According to r2SCAN+D3(BJ), Zr₂Te₃SeCl₄ in Cm, monoclinic has a density of 4.659 g/cm³, a mean distance to the nearest neighbour of 2.573 Å, a lattice constant a of 6.611 Å, a lattice constant b of 12.61 Å, a lattice constant c of 7.316 Å and a β of the conventional cell of 113.3 °.
According to optB86b-vdW, TiIr in Pmma, orthorhombic (remark: doubtful: it includes the strain energy of another functional's geometry) has a formation energy of -0.85 eV per atom.